DFT results

formula, space group, case, theory, remark, result, lab value
A-La2O3, -, "interstitial oxygen adjacent to interstitial oxygen, in its lowest form at each charge", hybrid DFT (HSE06), not checked against measurements, "lowest eigenvalue of the elastic dipole tensor in charge state -2, with the Fermi level at the VBM (positive for lattice expansion) 13.5 eV; middle of the three eigenvalues of the elastic dipole P, charge state q = -2, Fermi level pinned at the VBM, P > 0 for expansion 21.5 eV; largest principal value of the elastic dipole tensor in charge state -2 with the Fermi level at the VBM (positive for lattice expansion) 25.3 eV", -
bare Cu(111), -, "reaction Hf(MeCp)2Me(OMe) → C14H19HfO* + H* (by C-H scission; Hf(MeCp)2Me(OMe) = methoxo(methyl)bis(methylcyclopentadienyl)hafnium), 1.48 nm² cell", r2SCAN+rVV10, -, partial charge of the reacting Cu atom at the transition state from Bader analysis 0.16 e; partial charge of the reacting C atom at the transition state from Bader analysis -0.65 e; partial charge of the reacting H atom at the transition state from Bader analysis -0.13 e, -
"Cu2O(100) with a bridging OH density of 5.6 nm⁻², as a model of the native oxide on Cu", -, "reaction BuSH → SBu* + H* (by S-H scission; BuSH = butanethiol), 1.43 nm² cell", optB88-vdW//r2SCAN+rVV10, r2SCAN+rVV10 missed its lab check on barriers, activation barrier relative to the adsorbed state 0.68 eV; transition-state energy relative to the separated reactants -0.15 eV, -
PdP2, C2/c, -, RPBE//rev-vdW-DF2, on a k-mesh that can miss the band edges, computed E_g 0.40 eV, band gap = 0.65 eV
reaction Ti(N(CH3)2)2(NH2)* → Ti(N(CH3)2)2* + NH2* on N/Ti-terminated TiN(100), -, -, harmonic transition-state theory on RPBE//rev-vdW-DF2, -, "decadic logarithm of the forward rate coefficient in s⁻¹ at 200 °C -2.9; decadic logarithm of the forward rate coefficient in s⁻¹ at 300 °C -0.3; decadic logarithm of the forward rate coefficient in s⁻¹ at 400 °C 1.5; log10(k_rev/s⁻¹) at 300 °C, per site at unit coverages 6.8", -
amorphous SiO2 with 4.1 OH per nm², -, "reaction O-H* + Ru(C6H6)(chd) → O-Ru(C6H6)(chd·H)* (Ru(C6H6)(chd) = (benzene)(1,3-cyclohexadiene)ruthenium) at a full inhibitor layer of bis(dimethylamino)dimethylsilane (bound by SiMe2(NMe2)2 + H* → SiC4H12N* + C2H7N; 2.1 per nm²), 1.45 nm² cell", r2SCAN+rVV10, one patch of a glass that a learned potential made; the slab has a lower form, reacting H–C bond distance at the saddle point 1.15 angstrom; reacting Ru–O bond distance at the saddle point 3.07 angstrom; reacting O–H bond distance at the saddle point 1.71 angstrom; reacting Ru–C bond distance at the saddle point 2.36 angstrom, -
amorphous Si3N4 with 4.3 NH2 and 4.3 NH per nm², -, "Si3H8 adsorbed, 1.16 nm² cell", rev-vdW-DF2//r2SCAN+rVV10, not checked against measurements; one patch of a glass that a learned potential made; the slab has a lower form, "adsorption energy for molecular (undissociated) adsorption, negative if favourable -0.53 eV", -
otherwise H-passivated Si(001)-2×1 surface, -, "reaction SiCl4(g) → SiCl3* + Cl* (dissociative adsorption; SiCl3 goes to the Ge atom and Cl to the Si atom) at the two atoms of one dimer (bare Si and bare Ge), 2.36 nm² cell", transition-state theory on rev-vdW-DF2//r2SCAN+rVV10, r2SCAN+rVV10 missed its lab check on barriers, common logarithm of the rate constant in s⁻¹ for the adsorbed reactant to cross the barrier at 800 °C 10.2; common logarithm of the rate constant in s⁻¹ for the adsorbed reactant to cross the barrier at 1000 °C 10.4, -
bare Ru(0001), -, "reaction HfI4 → HfI3* + I* at a full inhibitor layer of 3-hexyne (bound by hexyne → C6H9* + ½ H2; 3.2 per nm²), less one molecule per cell,, 1.57 nm² cell", r2SCAN+rVV10, "not checked against measurements; other bonds change too; the inhibitors move aside, over an unknown barrier", "reaction energy with the products still adsorbed, referenced to the separated reactants -2.04 eV", -
antipolar orthorhombic Pbca HfO2 with a cobalt cation fraction of 6.25% and a compensating oxygen-vacancy concentration of 3.12% of O sites, -, "stress-free, one quasi-random Hf30Co2O62 cell", DFT-PBEsol, not checked against measurements, energy relative to the polar o-phase (Pca2_1) -13.7 meV per formula unit, -
dimer-reconstructed Si(100)-(2×1) surface with each dimer atom capped by one F, -, "etch step (*Si)2(*SiF)Si• + CF4(g) → (*Si)2(*SiF)SiF + CF3(g) (the dangling bond taking F from CF4), 1.18 nm² cell", transition-state theory on HSE06-D3(BJ)//r2SCAN+rVV10 with a ωB97M-V cluster correction, r2SCAN+rVV10 missed its lab check on barriers; semilocal DFT tends to lower or remove radicals' barriers, "log10 of the pseudo-first-order rate constant in s⁻¹ per free site, from the gas at 1 Torr and 25 °C -20.6; log10 of the pseudo-first-order rate constant in s⁻¹ per free site, from the gas at 1 Torr and 250 °C -10.3; log10 of the pseudo-first-order rate constant in s⁻¹ per free site, from the gas at 1 Torr and 600 °C -4.6; lg(k/s⁻¹) at 25 °C, reactant already adsorbed -12.5; lg(k/s⁻¹) at 250 °C, reactant already adsorbed -1.5", -
"bare Pt(110) following chlorine adsorption, 13.8 × 10¹⁴ cm⁻² Cl added", -, 0.87 nm² cell, r2SCAN+rVV10, "a rebuilt layer, which a real surface needn't reach; from a provisional projection; its electronic state is in doubt; r2SCAN+rVV10's magnetism here may be an artefact", arithmetic mean of the Cl-Pt ICOHP over added Cl atoms bonded to 2 Pt -2.34 eV; average covalent bond order ICOBI between Cl and Pt for newly added Cl bonded to 2 Pt 0.35, -